Calculated properties

θ-TaN [P-6m2] by revTPSS → formation energy per atom -1.21 eV/atom [lab value: TaN (hexagonal): formation enthalpy = -251 kJ/mol (298 K)]
InGaN2 [R-3m] by optB88-vdW → formation energy per atom -0.07 eV/atom
B2Ba2HgO6 [R-3m] by PBE → formation energy per atom -2.24 eV/atom
GaN3Sc2 [P4/mmm] by LDA (remark: doubtful: it includes the strain energy of another functional's geometry) → formation energy per atom -1.60 eV/atom
C6Cr12Ni9Pr2 [Fm-3m] by PBE → formation energy per atom 0.15 eV/atom
InAlS3 [R-3c] by MACE-MPA-0 (machine-learned potential) → formation energy per atom -0.67 eV/atom
Bi2S3Sb2Te3 [Cm] by LDA (remark: doubtful: it includes the strain energy of another functional's geometry) → formation energy per atom -0.28 eV/atom
HfTa [P-3m1] by rSCAN → formation energy per atom 0.26 eV/atom
Tm2Fe12P7 [P-6] by PBE → formation energy per atom -0.74 eV/atom
HfO9PbSi3 [P-6c2] by r²SCAN → formation energy per atom -3.02 eV/atom
ordered Al0.5Ga0.5As [Cm], Cm order with 50% unlike pairs by PBEsol+D3(BJ) (remark: doubtful: it includes the strain energy of another functional's geometry) → formation energy per atom -0.32 eV/atom
AgCo [P4/mmm] by WC (remark: doubtful: it includes the strain energy of another functional's geometry) → formation energy per atom 0.47 eV/atom